{"compound": "C10H8F5O4Re", "space_group": "P-1", "method": "r²SCAN+rVV10", "electron mass (at 16° from the normal to the ac plane) [m_e]": 12, "electron mass (at 14° from [101]) [m_e]": 31}
{"compound": "rhombohedral ThSc3Ru4", "space_group": "R-3m", "method": "DFT-r2SCAN", "colour CIELAB (L*)": 75, "colour CIELAB (a*)": 1, "colour CIELAB (b*)": 2, "colour CIELAB (C*)": 3}
{"compound": "orthorhombic Na5CaH7", "space_group": "Cmcm", "method": "DFT-r2SCAN", "mean Bader basin volume (Na) [Å³]": 9.7, "mean Bader basin volume (Ca) [Å³]": 14.4, "mean Bader basin volume (H) [Å³]": 16.4}
{"compound": "trigonal Au6In2Ga", "space_group": "P-3m1", "method": "DFT-r2SCAN", "states at the Fermi level per eV per atom of its element (Au 5d)": 0.098, "states at the Fermi level per eV per atom of its element (In 5s)": 0.068, "states at the Fermi level per eV per atom of its element (In 5p)": 0.48, "states at the Fermi level per eV per atom of its element (Ga 4s)": 0.10, "states at the Fermi level per eV per atom of its element (Ga 4p)": 0.43}
{"compound": "triclinic C22H16N2O14", "space_group": "P-1", "method": "r²SCAN+rVV10", "shear modulus [GPa]": 9.6, "Young's modulus [GPa]": 24.8, "Poisson ratio": 0.29, "density [g/cm³]": 1.75, "hydrostatic bulk modulus [GPa]": 16.9, "universal anisotropy index": 3.6}
{"compound": "monoclinic Cu2Fe2Br7", "space_group": "C2/c", "method": "r²SCAN+U+rVV10", "formation energy [eV/atom]": -0.54}
{"compound": "monoclinic RbGa2P5O16", "space_group": "Pc", "method": "DFT-r2SCAN", "bulk over shear modulus": 1.46, "longitudinal sound speed [km/s]": 5.69, "transverse sound speed [km/s]": 3.40, "mean sound speed [km/s]": 3.76, "Debye temperature [K]": 471, "minimum lattice thermal conductivity [W/(m K)]": 1.2}
{"compound": "monoclinic ordered BaPt3Sn0.5Si0.5", "space_group": "C2/m", "method": "DFT-r2SCAN", "mean interband ε2 from 800 to 2500 nm": 30}